Simulation summary

4H-SiC, titanium incorporated on the silicon sublattice next to nitrogen incorporated on the carbon sublattice, 4H polytype, charge 0, spin 1/2, on the hexagonal site of C and the quasi-cubic site of Si, about Cs symmetry, nucleus: Si with 4 C at 1.85 to 1.91 Å, 3.22 Å from the atom with the most spin, mean of 2 alike by HSE06 hybrid DFT => net spin on the atom (in its Voronoi cell) 0.006 electrons, net s spin on the atom (in its PAW sphere) 0.001 electrons, net p spin on the atom (in its PAW sphere) 0.001 electrons
zinc-blende GaAs (space group No. 216), nitrogen incorporated on the arsenic sublattice next to a gallium-on-arsenic antisite, charge -1, spin 1/2, about C1 symmetry, nucleus: Ga with 3 As at 2.44 to 2.48 Å and 1 Ga at 2.50 Å, 2.5 Å from the atom with the most spin by PBEsol on HSE06 geometries => net spin on the atom (in its Voronoi cell) 0.146 electrons
diamond cubic Si, manganese interstitial defect next to gold at a substitutional site, charge +1, spin 3/2, about C3v symmetry, nucleus: Mn with 9 Si at 2.51 to 2.77 Å and 1 Au at 2.57 Å, part of the defect and with the most spin by DD-PBE0 on HSE06 geometries (remark: may be spin-contaminated; sensitive to the k-mesh) => net spin on the atom (in its Voronoi cell) 3.627 electrons
hexagonal La2O3 (space group P-3m1), Cu on La's site, charge +1, spin 1/2, about C1 symmetry, nucleus: Cu with 4 O at 1.84 to 1.88 Å and 2 La at 3.21 Å, part of the defect, 3.65 Å from the atom with the most spin by PBEsol on HSE06 geometries (remark: a lower, rearranged state exists) => net spin on the atom (in its Voronoi cell) 0.009 electrons
baddeleyite (ZrO$_2$), niobium incorporated on the zirconium sublattice next to chlorine incorporated on the oxygen sublattice, charge 0, spin 1, on the O site with 3 Zr at a mean 2.09 Å, about C1 symmetry, nucleus: Zr with 6 O at 2.04 to 2.26 Å and 1 Cl at 2.62 Å, 3.6 Å from the atom with the most spin by PBEsol on HSE06 geometries => net spin on the atom (in its Voronoi cell) 0.010 electrons
rutile SnO$_2$ (space group No. 136), osmium incorporated on the tin sublattice, charge +3, spin 1/2, about D2h symmetry, nucleus: Sn with 6 O at 2.05 to 2.12 Å, 5.87 Å from the atom with the most spin, mean of 4 alike by DD-PBE0 on HSE06 geometries => net spin on the atom (in its Voronoi cell) 0.001 electrons
HfZrO4 (space group Pc), Si on Hf's site next to a vacancy of O, polar orthorhombic phase, Hf and Zr in alternate (001) planes, charge -1, spin 1/2, on the O site with 2 Hf and 1 Zr at a mean 2.11 Å, about C1 symmetry, nucleus: O with 2 Zr at 2.07 to 2.12 Å and 1 Hf at 2.13 Å, 2.77 Å from the atom with the most spin by r2SCAN on HSE06 geometries => net spin on the atom (in its Voronoi cell) 0.031 electrons
zinc-blende Si$_{0.5}$Ge$_{0.5}$, gold incorporated on the silicon sublattice, an ordered alloy, charge 0, spin 1/2, about Cs symmetry, nucleus: Au with 4 Ge at 2.43 to 2.51 Å, part of the defect, 2.5 Å from the atom with the most spin by DD-PBE0 on HSE06 geometries (remark: not the lowest state that a search found; the ground state is unsure; sensitive to the k-mesh) => net spin on the atom (in its Voronoi cell) 0.150 electrons
baddeleyite-type HfO$_2$, indium incorporated on the hafnium sublattice next to fluorine incorporated on the oxygen sublattice, charge -1, spin 1/2, on the O site with 3 Hf at a mean 2.08 Å, about C1 symmetry, nucleus: F with 2 Hf at 2.09 to 2.18 Å, 1 In at 2.28 Å and 1 O at 2.37 Å, part of the defect, 2.28 Å from the atom with the most spin by r2SCAN on HSE06 geometries (remark: this charge is never the stable one) => net spin on the atom (in its Voronoi cell) 0.053 electrons
wurtzite AlN (space group P63mc), Sc on Al's site next to Zr on Al's site, charge -1, spin 1, about Cs symmetry, nucleus: Al with 4 N at 1.83 to 1.90 Å, 3.24 Å from the atom with the most spin, mean of 2 alike by PBEsol on HSE06 geometries => net spin on the atom (in its Voronoi cell) 0.013 electrons
zircon (ZrSiO$_4$), yttrium incorporated on the zirconium sublattice, charge +1, spin 1, about C1 symmetry, nucleus: Si with 4 O at 1.60 to 1.66 Å, 3.54 Å from the atom with the most spin by PBEsol on HSE06 geometries => net spin on the atom (in its Voronoi cell) -0.005 electrons
hafnon (HfSiO$_4$), antimony incorporated on the hafnium sublattice, charge 0, spin 1/2, about D2d symmetry, nucleus: O with 1 Si at 1.62 Å and 2 Hf at 2.11 to 2.27 Å, 4.54 Å from the atom with the most spin, mean of 4 alike by r2SCAN on HSE06 geometries (remark: this charge is never the stable one) => net spin on the atom (in its Voronoi cell) 0.011 electrons
c-BN, vanadium incorporated on the boron sublattice, charge +1, spin 1/2, about D2d symmetry, nucleus: V with 4 N at 1.79 Å, part of the defect and with the most spin by PBEsol on HSE06 geometries (remark: not a gapped ground state in this method) => net spin on the atom (in its Voronoi cell) 0.898 electrons
sinoite (Si$_2$N$_2$O), nickel incorporated on the silicon sublattice, charge +1, spin 5/2, about C1 symmetry, nucleus: Si with 1 O at 1.61 Å and 3 N at 1.71 to 1.75 Å, 3.04 Å from the atom with the most spin, mean of 2 alike by DD-PBE0 on HSE06 geometries => net spin on the atom (in its Voronoi cell) 0.005 electrons
cubic Y$_2$O$_3$ (space group No. 206), fluorine incorporated on the oxygen sublattice next to calcium incorporated on the yttrium sublattice, charge -1, spin 1/2, on the Y site with 6 O at a mean 2.28 Å, about C1 symmetry, nucleus: Y with 6 O at 2.24 to 2.38 Å, 3.82 Å from the atom with the most spin by r2SCAN on HSE06 geometries => net spin on the atom (in its Voronoi cell) 0.134 electrons
β-Ga$_2$O$_3$ (space group No. 12), zinc incorporated on the gallium sublattice next to titanium incorporated on the gallium sublattice, charge +1, spin 1/2, on the Ga site with 4 O at a mean 1.84 Å and the Ga site with 6 O at a mean 2.00 Å, about C1 symmetry, nucleus: Ti with 6 O at 1.81 to 2.14 Å, part of the defect, 4.65 Å from the atom with the most spin by HSE06 hybrid DFT => net spin on the atom (in its Voronoi cell) 0.000 electrons
β-Si$_3$N$_4$, germanium incorporated on the silicon sublattice next to boron incorporated on the silicon sublattice, charge 0, spin 1/2, about Cs symmetry, nucleus: Si with 4 N at 1.70 to 1.81 Å, 1.81 Å from the atom with the most spin by r2SCAN on HSE06 geometries => net spin on the atom (in its Voronoi cell) -0.001 electrons